Computed values

| Crystal | Space group | Functional | V/N [A^3/atom] |
|---|---|---|---|
| In2GeSe | I-42d | r2SCAN | 29.6 |
| CrOF3 | P4_1 | r2SCAN+U | 11.8 |